Computed values

Calculations on the gas-phase reaction SbCl2(NHtBu) → SbCl2 + NHtBu with PBE0-D3(BJ) yield a r(Sb-N), leaving ligand, reactant geometry of 1.987 angstrom, a sum of Wiberg-Mayer bond orders to the leaving ligand of 0.95, a relaxed bond force constant k_relaxed for the bond that dissociates of 303 N/m, a Q_Bader(L), L = leaving ligand, reactant geometry of -0.45 e and an electronic bond dissociation energy without fragment relaxation of 274 kJ/mol. Calculations on the gas-phase reaction SbMe2(NHtBu) → SbMe2 + NHtBu with PBE0-D3(BJ) yield a r(Sb-N), leaving ligand, reactant geometry of 2.041 angstrom, a sum of Wiberg-Mayer bond orders to the leaving ligand of 0.87, a relaxed bond force constant k_relaxed for the bond that dissociates of 242 N/m, a Q_Bader(L), L = leaving ligand, reactant geometry of -0.53 e and an electronic bond dissociation energy without fragment relaxation of 257 kJ/mol.